DFT results

When Co substituting for Ni at the Σ5 (210)[001] symmetric tilt grain boundary in NiAl with the CsCl structure (one solute atom per 0.73 nm²) is calculated with RPBE (remark: not checked against measurements), the segregation energy from a substitutional site in bulk NiAl (negative if bound) (most stable site) is 0.02 eV.